DFT results

At the r2SCAN-D4/SMD//B3LYP-D4 level, Si(CH3)3–OSiH3 + OH⁻(aq) (Si–O cleavage, low-k SiCOH cluster model) (with 3 extra explicit water molecules and 1 M etchant, via an associative route) (remark: this method missed its lab check) shows an effective activation Gibbs energy at 25 °C (maximum rise above the lowest preceding minimum, reactants included) of 70.6 kJ mol⁻¹ and a log10(k_Eyring/s⁻¹) per bond at 25 °C with 1 mol/L etchant of 0.4.
According to ωB97M-V/C-PCM//B3LYP-D4, the HF-assisted SiF3-N(SiH3)2 + H2O reaction (aqueous Si–N cleavage, silicon nitride cluster model) (with 3 extra explicit water molecules and 1 M etchant, via an associative route) (remark: this method missed its lab check; a structure keeps a stray imaginary mode; ωB97M-V's Si-N barriers are far below those from measured etch rates) has an effective activation Gibbs energy at 25 °C (maximum rise above the lowest preceding minimum, reactants included) of 69.9 kJ mol⁻¹ and a log10(k_Eyring/s⁻¹) per bond at 25 °C with 1 mol/L etchant of 0.5.
At the LC-ωPBE-D3(BJ)/SMD//B3LYP-D4 level, the aqueous-phase reaction of H3PO4, aided by H3O⁺, with the silicon nitride model compound Si(NH2)3-NHSiH3 to break the Si–N bond (3 additional explicit water molecules, 1 M preassociated etchant, associative pathway) (remark: this method missed its lab check; probably overstates the barrier, as another protonated group would leave first; ωB97M-V's Si-N barriers are far below those from measured etch rates) shows an effective activation Gibbs energy at 25 °C (maximum rise above the lowest preceding minimum, reactants included) of 51.0 kJ mol⁻¹ and a log10 of the Eyring rate constant per bond (s⁻¹) at 25 °C and 1 M preassociated etchant of 3.9.
According to ωB97M-V/SMD//B3LYP-D4, the aqueous cleavage of the Si-O bond of Si(OH)2-O in the ring Si(OH)2O(Si(OH)2O)3 (a cluster model of SiO2) by H3PO4 (with 3 extra explicit water molecules and 1 M etchant, via an associative route) (remark: this method missed its lab check) has an effective activation Gibbs energy at 25 °C (maximum rise above the lowest preceding minimum, reactants included) of 63.9 kJ mol⁻¹, a log10(k_Eyring/s⁻¹) per bond at 25 °C with 1 mol/L etchant of 1.6 and a per-bond log_10(k_TST/L mol⁻¹ s⁻¹) at 25 °C in the dilute limit of 2.8.
According to ωB97M-V/SMD//B3LYP-D4, the aqueous cleavage of the Hf-O bond of Hf(OH)3-OHf(OH)3 (a cluster model of HfO2) by HF2⁻ (no further explicit waters, etchant at 1 mol/L, a path on which the metal first binds the new group) (remark: this method missed its lab check; the metal has fewer neighbors than in many solids, so may react far more easily than its film; the metal may hold too few waters; with so few waters the separated reactants lie too high, so the etchant seems too reactive; ωB97M-V's barriers on metals are below measured ones; forms with a further bridge, which can be much lower, were left out) has an effective activation Gibbs energy at 25 °C (maximum rise above the lowest preceding minimum, reactants included) of 67.9 kJ mol⁻¹ and a log10(k_Eyring/s⁻¹) per bond at 25 °C with 1 mol/L etchant of 0.9.
According to r2SCAN-D4/SMD//B3LYP-D4, NH3 attack on a Si(GeH3)(OH)2-GeH3 cluster representing SiGe with Si–Ge bond rupture in aqueous medium (with 3 extra explicit water molecules and 1 M etchant, via an associative route) (remark: this method missed its lab check; ωB97M-V's barriers for Ge and SiGe are far above those from measured etch rates) has an effective activation Gibbs energy at 25 °C (maximum rise above the lowest preceding minimum, reactants included) of 68.3 kJ mol⁻¹ and a log10(k_Eyring/s⁻¹) per bond at 25 °C with 1 mol/L etchant of 0.8.
At the LC-ωPBE-D3(BJ)/SMD//B3LYP-D4 level, NH3 attack on a Si(OSiH3)2F-OSiH3 cluster representing SiO2 with Si–O bond rupture in aqueous medium (with 3 extra explicit water molecules and 1 M etchant, via an associative route) (remark: this method missed its lab check) shows an effective activation Gibbs energy at 25 °C (maximum rise above the lowest preceding minimum, reactants included) of 73.0 kJ mol⁻¹ and a log10(k_Eyring/s⁻¹) per bond at 25 °C with 1 mol/L etchant of 0.0.
At the LC-ωPBE-D3(BJ)/SMD//B3LYP-D4 level, the aqueous cleavage of the Ge-Si bond of Ge(OSiH3)3-SiH3 (a cluster model of SiGe under its native oxide) by HF (3 further explicit waters, etchant at 1 mol/L, a second alternative to the lowest path found, associative path) (remark: this method missed its lab check; ωB97M-V's barriers for Ge and SiGe are far above those from measured etch rates) shows an effective activation Gibbs energy at 25 °C (maximum rise above the lowest preceding minimum, reactants included) of 204.5 kJ mol⁻¹.